We ran HSE06 on Pd on Ti's site in tetragonal PbTiO3 (P4mm) (remark: less sure for a partly filled d or f shell; the host's gap is unsure) and found that its transition level above valence band (0/-1) is 0.89 eV, its transition level below conduction band (0/-1) is 2.22 eV, its transition level above valence band (-1/-2) is 1.15 eV and its transition level below conduction band (-1/-2) is 1.96 eV. When P substituting for Si at the coincidence interface of Pnma NiSi(010) with two sheets of graphene (one solute atom per 1.13 nm², matched at 4:21 surface cells, rotated by 12.6°, graphene strained by 2.4% and 1%) is calculated with RPBE+D4 (remark: not checked against measurements; an idealized interface, with no sites tried inside the graphene), the segregation energy from a substitutional site in bulk NiSi (negative if bound) (most stable site) is -0.68 eV. We ran ωB97X-D3(BJ) on the MoF6 + GeH4 → MoHF5 + GeH3F ligand-exchange transition state in the gas phase (singlet path) and found that its Mo-F distance (breaking bond) is 2.04 Å, its Mo-F Mayer bond order (breaking bond) is 0.55, its Ge-H distance (breaking bond) is 1.77 Å, its Ge-H Mayer bond order (breaking bond) is 0.31, its Mo-H distance (forming bond) is 1.76 Å and its Mo-H Mayer bond order (forming bond) is 0.62. We ran r2SCAN on a Ga atom (bonded to 4 O; 2.32 Å from the defect) at an O vacancy with two H 2.7 and 4.2 Å away (charge +2; as one H on metal and a hydroxyl; the missing O was bonded to 3 Ga; the metals nearest to the vacant site are Ga at 2.0 Å, Ga at 2.1 Å, Ga at 2.4 Å, Ga at 2.8 Å and Ga at 3.4 Å) in amorphous gallium-zinc oxide (5:1 Ga:Zn) (remark: not checked against measurements; a learned potential made the glass; without the cell's charged background, about 0.2 eV higher per unit of positive charge; with the core hole its sign may differ) and found that its initial-state Ga 1s binding-energy shift (relative to its element's mean in the defect-free film) is 0.64 eV and its initial-state Ga 1s binding-energy shift (relative to the same atom without the defect) is 0.29 eV. We ran PBEsol on HSE06 geometries on the titanium–beryllium complex (Ti_{Si}–Be_{Si}) in 4H-carborundum (P63mc) (4H polytype, charge -1, spin 1/2, on the hexagonal site of Si and the quasi-cubic site of Si, about C1 symmetry, nucleus: C with 3 Si at 1.86 Å, with the most spin) and found that its isotropic ¹³C hyperfine coupling a is 47.7 MHz, its axial ¹³C hyperfine coupling b (A∥ = a + 2b) is 38.8 MHz and its net spin on the atom (in its Voronoi cell) is 0.422 electrons. When Li on Al's site in InAl7N8 (Cm) (an ordered alloy, on the 2a site with 4 N neighbours at a mean 1.91 Å, with chemical potentials relative to the elements of -0.84 eV for Li and -3.06 eV for Al) is calculated with r2SCAN with HSE06 band edges (remark: a lower state may be missing; not checked against measurements), the formation energy with Fermi level at valence band top (charge -2) is 6.62 eV and the formation energy with Fermi level in mid gap is 2.09 eV. We ran HSE06 on the zinc–chlorine complex (Zn_{Al}–Cl_{O}) in α-aluminum(III) oxide (charge +1, spin 1/2, about C1 symmetry, nucleus: Al with 6 O at 1.85 to 1.96 Å, 1.96 Å from the atom with the most spin) (remark: the isotropic part lacks core polarization) and found that its isotropic ²⁷Al hyperfine coupling a is -14.8 MHz and its axial ²⁷Al hyperfine coupling b (A∥ = a + 2b) is 0.93 MHz. We ran r2SCAN on antipolar orthorhombic (Pbca) ZrO2 with Nd on 6.25% of the cation sites and compensating vacancies on 1.56% of the O sites (clamped to the polar phase's (001) plane at -2% biaxial strain, in its own lowest orientation, one quasi-random Zr30Nd2O63 cell) (remark: not checked against measurements) and found that its shortest edge of the pseudocubic cell is 4.994 Å, its middle edge of the pseudocubic cell is 5.205 Å and its longest edge of the pseudocubic cell is 5.303 Å. We ran r2SCAN on HSE06 geometries on C on O's site next to a vacancy of O in HfO2 (Pca21) (charge +1, spin 1/2, on the O site with 4 Hf at a mean 2.18 Å and the O site with 4 Hf at a mean 2.18 Å, about C1 symmetry) (remark: this charge is never the stable one; the electron may be partly the host's own) and found that its net spin on all the C atoms is 0.69 electrons, its net spin on all the Hf atoms is 0.10 electrons and its net spin on all the O atoms is 0.21 electrons. When the recoil ejection of SiBr from the surface of dimerized Si(100) (2×1) carrying 3.4 Br atoms/nm² on former H sites of an adlayer of one H per dimer atom (kick along the outward normal to the group SiBr as a whole, which has 3 Si-Si bonds to the surface and whose Si lies 2.07 Å below the highest atom, 1.18 nm² cell at 0 K) is calculated with r2SCAN, the mean length of its Si-Si bonds to the surface (before the kick) is 2.37 Å, the Si-Br bond length within the group (before the kick) is 2.24 Å and the total Bader charge of the group (before the kick) is -0.15 e. When a substitutional chlorine impurity (Cl_O) in an amorphous oxide of In and Zn in the atomic ratio 1:5 (at an O site originally bonded to Zn at 1.96 Å, Zn at 1.99 Å, Zn at 2.01 Å, Zn at 2.09 Å) is calculated with HISS (remark: a learned potential made the glass; not checked against measurements; one site in one model), the reaction energy of filling the O vacancy (negative if favourable) (from ½Cl2, charge 0 when empty and +1 when filled, Fermi level at the conduction band minimum) is -2.48 eV and the reaction energy of filling the O vacancy (negative if favourable) (from ½Cl2, charge +2 when empty and +1 when filled, Fermi level at the conduction band minimum) is -2.44 eV. We ran HISS + transition-state theory with r2SCAN prefactors on O-vacancy defect in an a-In-Ge-O film composition of In:Ge = 5:1 (atomic) (mean over sites) (remark: a learned potential made the glass; not checked against measurements; leaves out hops that are too fast for the theory, which lowers the mean) and found that its log10 of the lowest-barrier hop's rate per second (charge +2, the vacancy moves, at 100 °C) is 2.8, its log10 of the lowest-barrier hop's rate per second (charge +2, the vacancy moves, at 250 °C) is 5.7 and its log10 of the lowest-barrier hop's rate per second (charge +2, the vacancy moves, at 400 °C) is 7.3. When Co on Hf's site in HfZrO4 (Pc) (polar orthorhombic phase, Hf and Zr in alternate (001) planes, charge +1, spin 1, about C1 symmetry, nucleus: O with 1 Co at 1.88 Å, 1 Hf at 2.14 Å and 2 Zr at 2.15 to 2.30 Å, 1.88 Å from the atom with the most spin) is calculated with PBEsol on HSE06 geometries (remark: a lower, rearranged state exists; the ground state is unsure; another electronic state than HSE06's), the isotropic ¹⁷O hyperfine coupling a is -0.01 MHz, the axial ¹⁷O hyperfine coupling b (A∥ = a + 2b) is 2.61 MHz, the quadrupole coupling eQVzz/h of ¹⁷O is -4.68 MHz and the net spin on the atom (in its Voronoi cell) is -0.007 electrons. When Hf on Al's site next to Zr on Al's site in wurtzite AlN (P63mc) (charge 0, spin 1, about Cs symmetry, nucleus: Zr with 5 N at 2.09 to 2.79 Å, part of the defect and with the most spin) is calculated with HSE06 (remark: the ground state is unsure), the net spin on the atom (in its Voronoi cell) is 0.758 electrons, the net s spin on the atom (in its PAW sphere) is 0.049 electrons, the net p spin on the atom (in its PAW sphere) is 0.003 electrons, the net d spin on the atom (in its PAW sphere) is 0.466 electrons and the net f spin on the atom (in its PAW sphere) is 0.003 electrons. When the gas-phase ligand exchange Cu(acac)2 + Si2H6 → CuH(acac) + CH3C(O)CHC(CH3)OSiH2SiH3 (acac: acetylacetonate) is calculated with ωB97M-V//ωB97X-D3(BJ) (remark: not checked against measurements; the saddle lies below the separated products; a lower saddle may exist), the activation enthalpy at 298 K (from separated reactants, doublet path) is 79.1 kJ/mol. When one Se atom on free-standing monolayer h-BN, 21.8° tilt grain boundary (pentagons and heptagons, B–B bonds) (the relaxed defect's two sides differ, and one is called the upper) is calculated with transition-state theory on r2SCAN+rVV10 (remark: not checked against measurements; bonds of the sheet break open; the atom probably desorbs more easily than it passes; rough, by a factor of ten or more; no tunnelling), the log10 of the rate of crossing the barrier through the sheet in s⁻¹ (from where it lands from above, 25 °C) is -82.3, the log10 of the prefactor for crossing the barrier through the sheet in s⁻¹ (from where it lands from above, 25 °C) is 12.2, the log10 of the rate of crossing the barrier through the sheet in s⁻¹ (from where it lands from above, 400 °C) is -29.6 and the log10 of the prefactor for crossing the barrier through the sheet in s⁻¹ (from where it lands from above, 400 °C) is 12.2. We ran RPBE on a single Sn adatom on Ta(110) (remark: the same calculation in r2SCAN+rVV10 missed its lab check on barriers) and found that its hopping diffusion barrier in the easiest direction is 0.210 eV. We ran rev-vdW-DF2 on an ordered monolayer of the thiol C6H5F9S (R-SH → RS* + ½ H2, R = 1H,1H,2H,2H-perfluorohexyl) on adsorbate-free Au(111) surface (2.29 molecules per nm², 1 per cell) (remark: this kind of calculation missed its lab check; without the metal adatoms that real thiolates bind; without the herringbone reconstruction) and found that its monolayer thickness (from the uncoated surface's top atom to the molecules', not counting H) is 7.0 Å. When substitutional cadmium on the zirconium site (Cd_{Zr}) in m-zirconium(IV) oxide (net spin 2 μB at charge +2 and 1 μB at charge +1) is calculated with HISS (remark: the same atoms are lower as another defect; the carrier changes its orbital on the way; the host also self-traps holes; such barriers missed their lab check, and real ones can be far lower), the Marcus capture barrier (hole capture at charge +1) is 0.04 eV. We ran DD-r2SCAN on the vacancy–indium complex (Vac_{Zn}–In_{Zn}) in zincite (zinc monoxide) (in its lowest form at each charge) (remark: not checked against measurements) and found that its relaxation volume (charge -1, Fermi level at the valence band top) is 3.6 Å³, its relaxation volume (charge -1, Fermi level at the conduction band bottom) is 1.1 Å³, its slope of the formation energy with tensile biaxial strain in the (001) plane (charge -1, Fermi level at the valence band top) is -151 meV/% and its slope of the formation energy with tensile strain under uniaxial stress along [100] (charge -1, Fermi level at the valence band top) is -41 meV/%. We ran rev-vdW-DF2 on Ir(PF3)* on Si-terminated IrSi(011) (b < a < c) at a preadsorbed P coverage of 10.2 nm⁻² (1.57 nm² cell) and found that its shortest bond from adsorbate Ir to surface P is 2.27 Å, its shortest bond from adsorbate Ir to surface Si is 2.44 Å, its shortest bond from adsorbate Ir to surface Ir is 2.85 Å, its Ir-P bond length within the adsorbate is 2.18 Å and its longest F-P bond length within the adsorbate is 1.59 Å. When ZrO2:V,N (antipolar Pbca, V = 12.5% of cations, N = 6.25% of anions) (stress-free, one quasi-random Zr28V4O60N4 cell) is calculated with r2SCAN (remark: not checked against measurements; the polar phase is strongly distorted; a more distorted form of the stress-free polar phase is lower), the energy relative to the polar Pca21 phase is 40.1 meV per formula unit. When indium monophosphide (F-43m) (under a constant hydrostatic pressure of 4 GPa, in tension along [100], other stresses relaxed, stress and strain counted from the hydrostatic state) is calculated with r2SCAN (remark: past the first instability in r2SCAN), the true tensile stress (at 25% tensile strain) is 20.2 GPa. When cleavage of hydrogen from surface-bound N(CH3)2, with CH3NCH2 and H both staying adsorbed, on NiAl(100) terminated by aluminum is calculated with harmonic transition-state theory on optB88-vdW//rev-vdW-DF2 (remark: the same calculation in rev-vdW-DF2 missed its lab check on barriers; the barrier may be too low, as DFT didn't follow the whole path), the log10 of the forward rate constant in s⁻¹ (200 °C) is 5.8, the log10 of the forward rate constant in s⁻¹ (300 °C) is 7.1, the log10 of the forward rate constant in s⁻¹ (400 °C) is 8.1 and the log10 of the backward rate constant in s⁻¹ (300 °C, per site at unit coverages) is 1.2.